- Au1 K1 P1 Rb1 in Ama2, orthorhombic: BEEF-vdW (remark: doubtful) directionally averaged hole effective mass (harmonic mean) 1.603 m₀
- BaSr2S3 in Immm: r2SCAN directionally averaged hole effective mass (harmonic mean) 0.811 m₀
- KSbTe2 in R-3m: r2SCAN (remark: doubtful) directionally averaged hole effective mass (harmonic mean) 1.008 m₀
- O2 S1 Sc1 Y1 in P4mm, tetragonal: PBEsol directionally averaged hole effective mass (harmonic mean) 0.875 m₀, polycrystalline shear modulus in the Voigt-Reuss-Hill approximation 36.02 GPa, Young's modulus E in the Hill approximation 97.08 GPa, elastic stiffness coefficient c11 199.6 GPa, elastic stiffness coefficient c12 64.75 GPa
- Ca1 Sn1 Te2 in P4/mmm, tetragonal: WC directionally averaged hole effective mass (harmonic mean) 0.052 m₀
- Mg5NiO6 in C2/m: r2SCAN+rVV10 directionally averaged hole effective mass (harmonic mean) 1.518 m₀, largest single-site spin moment (m_max) 1.665 μB
- Ca2CdSe2F2 in P-4m2: GLLB-SC (remark: doubtful) directionally averaged hole effective mass (harmonic mean) 1.000 m₀
- Li2TlAsI6 in R-3: WC directionally averaged hole effective mass (harmonic mean) 0.408 m₀
- Li2 Rb1 Sb1 in R-3m, rhombohedral: r2SCAN directionally averaged hole effective mass (harmonic mean) 0.346 m₀
- Ag1 Ca2 In1 Te4 in I-42m, tetragonal: PBEsol directionally averaged hole effective mass (harmonic mean) 1.400 m₀, elastic stiffness coefficient c11 35.00 GPa, elastic stiffness coefficient c12 31.92 GPa, elastic stiffness coefficient c13 30.81 GPa, elastic stiffness coefficient c33 45.51 GPa
- F6 K1 La1 Sr1 in P3, trigonal: LDA (remark: doubtful) directionally averaged hole effective mass (harmonic mean) 2.000 m₀
- Cs2 K2 Te4 Ti1 in C222, orthorhombic: PBEsol (remark: doubtful) directionally averaged hole effective mass (harmonic mean) 1.822 m₀